First-principles data

transition-state theory on r2SCAN+rVV10 (no better than guessing on published processes) gives the initial uptake of RuO4 after the inhibitor butyl(dimethylamino)dimethylsilane (100 Pa; a full layer wherever it stays) on bare Ru(0001) versus methylated amorphous SiO2 (SiOCH model) with 2.8 Si-CH3 per nm² and 1.4 OH per nm² (p_precursor = 10 Pa) (remark: this method missed its lab check on sticking probabilities; first steps on ideal surfaces, not a film's selectivity; one patch of a glass that a learned potential made; the slab may have a lower form; this approach missed its lab check on selectivity; uptake on Ru(0001) may be too high; uptake on SiOCH may be too low) an orders of magnitude by which uptake on Ru(0001) is faster than on SiOCH at 150 °C of 9.7, an orders of magnitude by which uptake on Ru(0001) is faster than on SiOCH at 250 °C of 8.4 and an orders of magnitude by which uptake on Ru(0001) is faster than on SiOCH at 350 °C of 7.8. DFT (PBEsol) predicts that the band of the antisymmetric Si-Cl stretch of Cl bonded to Si (one mode per cell) at the reacting site after the step SiHCl3(g) → SiHCl2* + Cl* (at two bonded surface atoms (bare Si and bare Si)) on H-terminated Si(110) (apart from the reaction site) (supercell cross-section 1.3 nm²) (remark: the product may have lower forms) has an average length of the stretching bonds of 2.060 Å. r2SCAN+rVV10//rev-vdW-DF2 gives BC on the Al-terminated (110) surface of Al3Ta (remark: the same calculation in rev-vdW-DF2 missed its lab check) a formation energy E_f with respect to gaseous BH3, CH4 and H2 of 1.78 eV. r2SCAN meta-GGA predicts that Mo substituting for Si at the metastable form of the coincidence interface of tetragonal MoSi2(110) with O-terminated α-quartz SiO2(0001) (substituting on the most open Si site, one antisite atom per 1.59 nm², matched at 9:7 surface cells, rotated by 19°, SiO2 strained by 4.4% and 4%) (remark: not checked against measurements; an idealized interface, with no sites tried inside the SiO2; the partner has distorted; the clean interface may be only metastable; the host has moments that may be an artifact) has an E_seg vs. substitutional solute in bulk MoSi2 (E_seg < 0: segregation favored) of -1.95 eV. r2SCAN meta-GGA gives the N_O defect in a-In-Ga-Zn-O with a cation ratio of In:Ga:Zn = 1:2:1 (O site originally coordinated by two Ga at 1.85 and 1.86 Å and one In at 2.22 Å) (remark: a learned potential made the glass; not checked against measurements, and a related check on crystals missed; one site in one model; includes a lasting rearrangement of the glass) a (1+/1−) defect level above the top of the valence band of 0.91 eV. rev-vdW-DF2 gives adsorbed Ta(CH3)3(NH3)Cl2 on ε-TaN(10-11) (N termination) (remark: some starts fell apart, so it may be short-lived) a nearest-neighbour Ta_ads–N_surf distance of 2.22 Å, a shortest bond between an Ta atom of the adsorbate and an Ta atom of the surface of 2.98 Å, a nearest-neighbour C_ads–Ta_surf distance of 2.25 Å, a nearest-neighbour Cl_ads–Ta_surf distance of 2.42 Å, a maximum Ta–C bond distance in the adsorbate of 2.62 Å and a d(Ta–H) in the adsorbate of 2.08 Å. HSE06-D3(BJ)//r2SCAN+rVV10 gives the reaction Y* + 3 F* + 3 Al(CH3)3(g) → Y vacancy + Y(CH3)3(g) + 3 AlF(CH3)2(g) at a top Y atom (originally bonded to 3 O and 3 F) on fluorinated (111) surface of cubic bixbyite Y2O3, 3.1 F atoms/nm² (1.94 nm^2 surface supercell) (remark: r2SCAN+rVV10 missed its lab check on which materials etch) a net reaction energy per atom removed of 10.39 eV. r2SCAN+rVV10 gives Ti-doped t-ZrO2 (P42/nmc, 6.25% Ti on cation sites) (Zr30Ti2O64 SQS supercell, one configuration, matched to the polar phase's (111) plane at -1% biaxial strain, own lowest-energy orientation) (remark: this method missed its lab check) an energy difference from the polar Pca2_1 film, E − E_film(Pca2_1) of 13.0 meV per formula unit. transition-state theory on PBE0-D3(BJ) predicts that the gas-phase reaction SiMe3(NEt2) → SiMe3(NHEt) + C2H4 (remark: not checked against measurements) has a log10[k∞(200 °C)/s⁻¹] of -17.2, a log10[k∞(300 °C)/s⁻¹] of -11.9 and a log10[k∞(400 °C)/s⁻¹] of -8.1. r2SCAN+rVV10 predicts that the band of the symmetric C-H stretch of CH2 bonded to C and S (one mode per cell) at the reacting site after the step EtSH → SEt* + H* (EtSH dissociates at a bond to H) on bare Cu(111) (0.9 nm² cell) (remark: the product may have lower forms) has an average length of the stretching bonds of 1.096 Å and a bond-parallel Cartesian force constant k∥ between the two bonded atoms of 28.9 eV/Å². PBEsol + Boltzmann transport with a constant relaxation time predicts that Sn7Ir3 (space group Im-3m, cubic) (crystal structure from r2SCAN) (remark: the same calculation in r2SCAN missed its lab check on Hall coefficients for a constant mean free path) has a low-field ordinary Hall constant at 295 K (positive if hole-like) of 81.3 ×10⁻¹⁰ m³/C. r2SCAN+rVV10//rev-vdW-DF2 predicts that the dissociation of SiCl3OCH(CH2N(CH3)2)(CH3)* into dmap* and SiCl3* on the Si-terminated NiSi2(111) surface (dmap: 1-dimethylamino-2-propoxide) (remark: not checked against measurements) has a reaction energy E_rxn, non-interacting separate adsorbates of -0.78 eV. HSE06 hybrid DFT gives interstitial Sn inside the layer in free-standing monolayer 1T-SnSe2 a favored charge state with the Fermi energy at the gap centre of 1 e, a highest stable charge state of 2 e and a lowest stable charge state of 0.00 e. HSE06 hybrid DFT gives Pca2₁ ZrO2 with 6.25% Cd on cation sites, compensated by vacancies on 3.12% of O sites (fully relaxed, single Zr30Cd2O62 SQS) (remark: not checked against measurements) a Hill-averaged bulk modulus of 198 GPa and a shear modulus (Voigt–Reuss–Hill average) of 94 GPa. optB88-vdW//rev-vdW-DF2 gives SiClI3 on Si-terminated HfSi(210) (b < c < a setting) (remark: the same calculation in rev-vdW-DF2 missed its lab check; an adsorbate has partly split; a pose with a barely broken bond is lower; some starts fell apart, so it may be short-lived) an adsorption energy (negative values indicate binding) of -3.12 eV and a formation energy with HCl(g), SiH4(g), HI(g) and H2(g) as reference species of -5.96 eV. transition-state theory on rev-vdW-DF2//r2SCAN+rVV10 predicts that the reaction O-H* + O-Ru(C5H5)* → (O)2Ru* + CpH (later ligand exchange; following O-H* + RuCp2 → O-Ru(C5H5)* + CpH; the grafted Ru is bonded to one O and one OH of the surface) on amorphous SiO2 with 4.1×10¹⁴ OH/cm² (periodic surface cell, 1.45 nm²) (remark: r2SCAN+rVV10 missed its lab check on barriers; a spin crossing wasn't calculated; may be largely strain; one patch of a glass that a learned potential made; the products lie above the transition state) has a common logarithm of the reaction rate constant over the barrier (s⁻¹) at T = 100 °C of 1.2, a common logarithm of the reaction rate constant over the barrier (s⁻¹) at T = 200 °C of 3.7, a common logarithm of the reaction rate constant over the barrier (s⁻¹) at T = 300 °C of 5.3 and a common logarithm of the reaction rate constant over the barrier (s⁻¹) at T = 400 °C of 6.4. HSE06 on r2SCAN geometries gives an O atom (bonded to 5 In at 2.10 to 2.64 Å) in amorphous In2O3 (defect-free, quenched sample 2) (remark: such values missed their lab check; a learned potential made the glass) a NQCC C_Q for ¹⁷O of 1.85 MHz. rev-vdW-DF2//r2SCAN+rVV10 gives the reaction Zn(CO)* + 2 F* → Zn vacancy + ZnF2(CO)(g) at a top Zn atom (originally bonded to 5 F) on ZnF2(110) (1.65 nm² cell) (remark: not checked against measurements) a ΔE_des of the etch product of 3.47 eV. HSE06 hybrid DFT gives AgCu4Zr (space group F-43m, cubic) (crystal structure from r2SCAN) a resistivity–mean free path product, constant-λ approximation of 11.3 ×10⁻¹⁶ Ω m². ωB97M-V//ωB97X-D3(BJ) gives the gas-phase dissociation Zr(NEtMe)⁻ → Zr⁻ + NEtMe (remark: not checked against measurements; an atom's spin-orbit lowering may be too small) an E_diss at 0 K of 3.53 eV. r2SCAN+rVV10 gives the reaction Ru(EtCp)2 → C14H17Ru* + H* (by C-H scission; Ru(EtCp)2 = bis(ethylcyclopentadienyl)ruthenium) on bare Co(0001) (0.84 nm² cell) (remark: this method missed its lab check on barriers; a lower, reacted state exists; crowded by its periodic images; the saddle may be that of another motion) an activation barrier from the adsorbed state of 0.69 eV. r2SCAN+rVV10//rev-vdW-DF2 gives the reaction CH2CH* → C2H2* + H* on Si-terminated C49-TiSi2(021) (axes a < c < b) (remark: not checked against measurements) a reaction energy E_rxn, non-interacting separate adsorbates of 0.08 eV. DFT (PBEsol) predicts that an In-vacancy complex (In_C–Vac_C) in cubic diamond (C) (ground-state configuration along the migration path) (remark: the same calculation in r2SCAN missed its lab check) has a relaxation volume ΔV_rel of the +1 charge state, Fermi energy at the valence band edge of 9.0 Å³ and a relaxation volume at charge +1, Fermi level at the bottom of the conduction band of 9.8 Å³. a collision-limit estimate on CCSD(T)//PBE0-D3(BJ) predicts that the gas-phase reaction SnF4(NCMe) → SnF4 + MeCN (NCMe: acetonitrile) (remark: not checked against measurements) has an upper bound on log10(k∞/s⁻¹) at 200 °C of 9.2, an upper bound on log10(k∞/s⁻¹) at 300 °C of 10.5 and an upper bound on log10(k∞/s⁻¹) at 400 °C of 11.5. CCSD(T)//ωB97X-D3(BJ) gives O atom loss from gaseous ScOBr to form ScBr (remark: not checked against measurements; some of this molecule's thresholds have a large triples correction; a ground state's spin is unsure) a dissociation energy at 0 K of 7.34 eV. r2SCAN meta-GGA gives an O atom (bonded to 3 In and 1 Ga; 2.76 Å from the defect) at an O vacancy holding two H (charge +2; as one H on metal and a hydroxyl; the missing O was bonded to 2 Ga and 1 Zn; nearest metals Ga at 1.9 Å, Ga at 1.9 Å, Zn at 2.6 Å, In at 3.6 Å and Ga at 3.8 Å) in InGaZnO4 (amorphous, low density, 5.24 g/cm³) (remark: such values missed their lab check; a learned potential made the glass) a NQCC C_Q for ¹⁷O of -2.44 MHz and a ηQ of 0.32. rev-vdW-DF2 predicts that *CH3OH + *F → *CH3O + *HF on Ir(211) (remark: not checked against measurements) has a reaction energy E_rxn, non-interacting separate adsorbates of 0.08 eV. ωB97M-V//r2SCAN+rVV10 predicts that tricarbonyl(trimethylenemethane)ruthenium adsorbed on a full inhibitor layer of 2,2,6,6-tetramethyl-3,5-heptanedione (enol) (bound by Hthd + NH2* → C11H19O2* + NH3; 1.7 per nm²), less one molecule per cell, on amorphous Si3N4 film surface with NH2 and NH site densities of 4.3 and 4.3 nm⁻², respectively (simulation cell cross-section 1.16 nm²) (remark: not checked against measurements; one patch of a glass that a learned potential made; the reference layer relaxed to a lower form; the slab has a lower form) has an adsorption energy of the intact molecule, negative when bound of -0.89 eV. CCSD(T)//ωB97X-D3(BJ) predicts that the gas-phase dissociative electron attachment e⁻ + SiF(NCO) → Si(NCO)⁻ + F (remark: not checked against measurements) has a 0 K thermochemical limit for the reaction of 5.06 eV. transition-state theory with Eckart tunneling on ωB97M-V//ωB97X-D3(BJ) predicts that the gas-phase protolysis Ru(dmpd)2 + HCOOH → Ru(HCOO)(dmpd) + Hdmpd (Hdmpd: 2,4-dimethyl-1,3-pentadiene, dmpd: 2,4-dimethylpentadienyl) (remark: this method missed its lab check on rates; part of the path wasn't followed, so the barrier may be higher) has a log10 of the per-collision reaction probability at 100 °C in the high-pressure limit of -11.1, a log10 of the per-collision reaction probability at 200 °C in the high-pressure limit of -10.0, a log10 of the per-collision reaction probability at 300 °C in the high-pressure limit of -9.2 and a log10 of the per-collision reaction probability at 400 °C in the high-pressure limit of -8.7. HSE06 hybrid DFT predicts that Ga substituting for Ti (Ga_Ti) in rhombohedral TiBaO3 (space group R3m, rhombohedral) (remark: the host's gap is unsure; not checked against measurements) has a (1+/1−) defect level above the top of the valence band of 0.69 eV and a (1+/1−) defect level below the bottom of the conduction band of 3.60 eV. DFT-LDA predicts that polar orthorhombic (Pca21) HfO2 with Sr on 3.12% of the cation sites and compensating vacancies on 1.56% of the O sites ((111) film at -3% biaxial strain, one quasi-random Hf31SrO63 cell) (remark: not checked against measurements) has an εr^S (static, mean) of 20.4, an ε⊥ (static, normal to the film plane, fixed strain) of 22.3, a one third of the trace of the optical dielectric tensor of 5.14, a static k value along the long a-axis at fixed strain of 17.9, an ε22^S (static) of 21.0 and an ε33^S (static, polar axis c) of 22.3.